Simulation summary

Crystal & Symmetry & System & Theory & Remark & Result \\
\hline
gas-phase oxidative-addition intermediate (reactants Ru(CH$_2$CHCH$_2$)$_2$ + SiH$_2$Cl$_2$, product Ru(CH$_2$CHCH$_2$)$_2$(SiH$_2$Cl)Cl) & - & spin multiplicity 1, containing both the breaking and the forming bonds & PBE0-D3(BJ)//ωB97X-D3(BJ) & not checked against measurements & enthalpy relative to the separated reactants at 298 K -150.0 kJ mol⁻¹ \\
amorphous In-Ga-Zn oxide (In:Ga:Zn = 3:2:1) & - & O atom (bonded to 1 In and 2 Zn; 3.25 Å from the defect) at interstitial H (charge -1; as H on metal; nearest metals Ga at 1.6 Å, In at 2.3 Å, Zn at 2.7 Å, In at 2.8 Å and In at 3.3 Å) & r2SCAN & such values missed their lab check; a learned potential made the glass; usually not the lowest form at this charge & electric quadrupole coupling constant C_Q of the O-17 nucleus 6.31 MHz; EFG tensor asymmetry 0.33 \\
amorphous SiO2 with 4.1 OH per nm² & - & reaction (O)2Sn(NMe2)2* + H2O → (O)2Sn(NMe2)(OH)* + HNMe2 (co-reactant's ligand exchange; following O-H* + Sn(NMe2)4 → O-Sn(NMe2)3* + HNMe2 and then O-H* + O-Sn(NMe2)3* → (O)2Sn(NMe2)2* + HNMe2; the grafted Sn is bonded to two O of the surface), 1.45 nm² cell & transition-state theory on r2SCAN+rVV10 & this method missed its lab check on barriers; one patch of a glass that a learned potential made; the products lie above the transition state & base-10 logarithm of the forward reaction rate (s⁻¹ per vacant site) for the gaseous reactant at 1 Torr and 300 °C 4.9; base-10 logarithm of the forward reaction rate (s⁻¹ per vacant site) for the gaseous reactant at 1 Torr and 400 °C 4.4; log10 of the rate constant (s⁻¹) for reaction from the adsorbed state at 100 °C 8.2; log10 of the rate constant (s⁻¹) for reaction from the adsorbed state at 200 °C 9.1; log10 of the rate constant (s⁻¹) for reaction from the adsorbed state at 300 °C 9.7; log10 of the rate constant (s⁻¹) for reaction from the adsorbed state at 400 °C 10.2 \\
bare Ru(0001) & - & band of the symmetric C-H stretch of CH3 bonded to N (4 modes per cell) at the reacting site after the step Ti(NMe2)4 → Ti(NMe2)3* + NMe2*, 1.0 nm² cell & r2SCAN+rVV10 & such values missed their lab check in r2SCAN+rVV10; the product may have lower forms & intensity-weighted band center in the harmonic approximation 2915 cm⁻¹; Morse estimate of the anharmonic vibrational wave number 2781 cm⁻¹; harmonic frequency with H replaced by D 2092 cm⁻¹ \\
reaction Ir(hfac)(CO)2* + O* → Ir(hfac)(CO)* + CO2* on Ir(111) precovered with 5.0 O per nm² & - & 1.61 nm² cell, hfac: hexafluoroacetylacetonate & r2SCAN+rVV10//rev-vdW-DF2 & the same calculation in rev-vdW-DF2 missed its lab check on clean surfaces' barriers; the barrier may be far too high, as the path may not begin at the reactant's lowest pose; the barrier may be too low, as DFT didn't follow the whole path; DFT didn't follow the whole path & E$_a$ relative to separately adsorbed reactants 2.32 eV \\
zircon (ZrSiO$_4$) & - & substitutional N on the O site next to an O vacancy, charge 0, spin 1/2, about Cs symmetry, nucleus: Si with 2 O at 1.63 Å and 1 N at 1.64 Å, with the most spin & DD-PBE0 on HSE06 geometries & this charge is never the stable one & spin-up minus spin-down electron count in the atom's Voronoi cell 0.452 electrons \\
amorphous InGaO_x (In/Ga = 1/5) & - & O atom (neighbours Ga at 1.95 Å (which has 5 O), In at 2.08 Å (5 O), In at 2.09 Å (6 O), Ga at 2.27 Å (5 O)), pristine, quenched model 1, 1 eV broadening, energies calibrated against the measured ZnO peak & r2SCAN with half a core hole & such values missed their lab check; a learned potential made the glass & rising-edge energy at 0.25 Mb in the O K-edge absorption spectrum 532.01 eV; centroid energy of the O K-edge absorption spectrum between 528 and 548 eV 539.08 eV; O K-edge XAS peak position (1st of 3 peaks) 534.2 eV; O K-edge absorption peak energy (2nd of 3 peaks) 540.1 eV; energy of the 3rd of 3 absorption maxima at the oxygen K edge 542.3 eV \\
3C-SiC & F-43m & interstitial P atom, charge state +1, free-carrier scattering neglected & HSE06 (partly with r2SCAN force constants) + T-matrix and Boltzmann transport & the same calculation in r2SCAN missed its lab check on dopants that give free carriers; the defect's scattering is probably a little low; may not be converged in the phonon mesh; from a small supercell, whose images affect the defect strongly & κ$_{ph}$ (T = 300 K, n$_{def}$ = 1 × 10¹⁷ cm⁻³) 538 W/mK; κ$_{ph}$ (T = 300 K, n$_{def}$ = 1 × 10¹⁸ cm⁻³) 511 W/mK; lattice thermal conductivity (LTC) with 1 × 10^19 defects/cm^3 at T = 300 K 383 W/mK; lattice thermal conductivity at 300 K for a defect concentration of 1 × 10²⁰ cm⁻³ 192 W/mK \\
PtAl & P2$_1$3 & freestanding 1.22-nm-thick (100)-oriented thin film, ordered adsorption of 4.2 F atoms per nm² on the upper surface of a film 10 atomic layers thick, both surfaces ending in Al/Pt and cut 0.92 Å above the next Al/Pt layer, current flow at 300 K along the in-plane <100> direction that conducts less & r2SCAN & not checked against measurements & ballistic conductance per unit width for a Fermi level shift of -0.2 eV 5.19 G₀/nm; ballistic conductance per unit width for a Fermi level shift of -0.1 eV 3.54 G₀/nm; ballistic conductance per unit width for a Fermi level shift of +0.1 eV 4.52 G₀/nm; ballistic conductance per unit width for a Fermi level shift of +0.2 eV 4.76 G₀/nm \\
alpha-Al$_2$O$_3$ & R-3c & substitutional C on the O site next to substitutional Si on the Al site, charge 0, spin 1/2, about C1 symmetry, nucleus: Al with 5 O at 1.87 to 2.05 Å and 1 C at 2.04 Å, 2.04 Å from the atom with the most spin & PBEsol on HSE06 geometries & - & aluminum-27 nuclear quadrupole coupling eQV_zz/h -6.05 MHz; spin-up minus spin-down electron count in the atom's Voronoi cell 0.036 electrons \\
ordered Mg$_{0.75}$Cd$_{0.25}$Te & P-43m & substitutional Pb on the Mg site, atomically ordered alloy & G₀W₀@r2SCAN + r2SCAN+rVV10 relaxation energies & spin-orbit coupling matters here, and is left out; a charge may not be stable; the host's gap may be too narrow; not converged with the cell's size; not checked against measurements & (2+/+) CTL above the VBM 0.50 eV \\
Ge_2O≡Ge dangling bond near the Ge(001)/GeO$_2$ interface & - & 0.9 Å into the Ge from interface 1, total charge 0, reaction: Ge• + HF → Ge-F + H & RPBE & one path at one site in one model; a route with other bond changes is lower; an end point may not be fully relaxed; more than one step, with one saddle converged; the path dips below its start; not checked against measurements & ΔE‡ (forward) 1.62 eV \\
reaction Ti(CH3CH(CH3)O)4* → Ti(CH3CH(CH3)O)3* + CH3CH(CH3)O* on Si-terminated C54-TiSi2(111) precovered with 7.7 CH3 per nm² & - & A = 1.82 nm² & r2SCAN+rVV10//rev-vdW-DF2 & the same calculation in rev-vdW-DF2 missed its lab check on clean surfaces' barriers; the surface itself rearranges; an adsorbed state may be short-lived; the layer rearranges into a higher form than its reference, and a lower one may exist; a lower path, on which other bonds change too, may exist & reaction barrier measured from the adsorbed reactant 2.84 eV \\
In atom dissolved interstitially in amorphous La$_2$O$_3$ & - & total charge +2, E$_F$ halfway between the band edges, sample mean over cells with the metal at each cell's lowest-energy site & HSE06 on r2SCAN geometries & not checked against measurements; a learned potential made the glass; an electronic state is unsure; the glass settled further in some cells; this method may prefer other sites & solution energy relative to a free In atom -2.05 eV \\
Ge-I & - & substitutional Al atom next to a substitutional Ga atom, N↑ − N↓ equivalent to 1 μB at q = -1 and 0 μB at q = -2 & HISS & the pair isn't bound at some charges; such values missed their lab check & effective vibrational quantum ħΩ at charge -1 along the generalized coordinate Q between charge states -1 and -2 18 meV; lattice relaxation energy in charge state -2, starting from the relaxed structure of charge state -1 0.22 eV; Huang–Rhys factor in charge state -2, starting from the geometry of charge state -1 10; effective vibrational quantum ħΩ at charge -2 along the generalized coordinate Q between charge states -1 and -2 22 meV; full width at half maximum of the emission band at 0 K for electron capture at charge -1 0.16 eV \\
HfO2 & Pca21 & Mg on Hf's site next to Ti on Hf's site, charge -1, spin 1/2, about C1 symmetry, nucleus: Ti with 7 O at 1.78 to 2.52 Å, part of the defect, 3.53 Å from the atom with the most spin & DD-PBE0 on HSE06 geometries & transition-metal guests' couplings missed their lab check; this charge is never the stable one; the electron may be partly the host's own & ⁴⁷Ti isotropic hyperfine coupling constant 0.03 MHz; dipolar hyperfine constant T for ⁴⁷Ti (A∥ = a$_{iso}$ + 2T) -0.08 MHz \\